DFT results

Crystal & Symmetry & System & Theory & Remark & Electron affinity (EA) [eV] & measured \\
\hline
Te (tellurium) & P212121, #19 & (010) face, film thickness 4.2 Å & hybrid DFT (HSE06) & - & 4.23 & Te (P3121): electron affinity 4.6 eV \\
KTlS & P21/m, #11 & (100) face, film thickness 16.7 Å & hybrid DFT (HSE06) & - & 1.59 & - \\
SnGe2 & Imma, #74 & (110) face, d_slab = 4.0 Å, hydrogen termination & r²SCAN+rVV10 & - & 2.65 & - \\
Pb2SnSTe2 & P3m1, #156 & (11-20) face, film thickness 8.8 Å & r²SCAN+rVV10+SOC & - & 3.87 & - \\
Zr2NiS4 & Cm & (010) surface, 9.1 Å film & DFT (LDA) & - & 4.52 & - \\
GaAlNSb & Cc, #9 & (010) face, film thickness 7.5 Å & optB88-vdW & - & 4.04 & - \\
AgBS2 & C2/c, #15 & (001) face, film thickness 6.9 Å & DFT (LDA) & - & 4.18 & - \\
SrTeO4 (strontium tellurate) & Pbcn, #60 & (001) face, film thickness 7.6 Å & HISS & - & 3.44 & - \\
scheelite gadolinium niobate & - & (001) face, film thickness 8.3 Å & HSEsol & - & 3.03 & - \\
InBiS & - & Te-on-S substitution in a sheet, 1/12 substitution & DFT-PBEsol & - & 3.60 & - \\
PtSSe & Cm, #8 & free-standing 2D crystal, 2 ML & r²SCAN+D3(BJ) & doubtful & 4.48 & - \\
BaCaBiBr & R-3m, #166 & (10-11) face, film thickness 4.5 Å & optB88-vdW & - & 3.04 & - \\
CaCdI4 & C2/m & sheet, 1 layer & HSEsol & - & 3.85 & - \\
CaCO3 (calcium carbonate) & P-1, #2 & (001) face, film thickness 6.2 Å & hybrid DFT (HSE06) & - & 0.96 & - \\
SrO4Cl2 & - & neutral O vacancy in a sheet, 28-atom cell & DFT (r2SCAN) & doubtful & 2.09 & - \\
corundum-type V2O3 & R-3c & (11-20) surface, 4.8 Å film & hybrid DFT (HSE06) & doubtful & 4.34 & - \\
AgBSe2 & - & neutral Se vacancy (4-fold site) in a sheet, 32-atom cell & HSE12 & doubtful & 3.98 & - \\
SnO2 & Pnma & (001) surface, 11.3 Å film & r²SCAN+D3(BJ) & - & 6.43 & SnO2 (P42/mnm): electron affinity 4.8 eV \\
WO2Cl2 (tungsten dichloride dioxide) & Cc, #9 & free-standing 2D crystal, 3 ML & DFT (LDA) & - & 6.07 & - \\
Li2BaSrSb2 & P-3m1, #164 & (11-20) face, film thickness 12.1 Å & DFT-PBEsol & - & 2.66 & - \\
Mg3V2O8 (magnesium orthovanadate) & R-3m, #166 & (0001) face, film thickness 9.1 Å & LDA+U & - & 5.59 & - \\
InGaAl2O6 & C2/c & (001) surface, 10.4 Å film & HSE12s+SOC & - & 4.60 & - \\
CaPS3 & - & neutral S antisite on the P site in a sheet, 40-atom supercell & r²SCAN+D3(BJ)-ATM & doubtful & 4.71 & - \\
Mg3ZnO4 & Cm, #8 & (010) face, film thickness 4.9 Å & DFT-PBEsol & - & 3.03 & - \\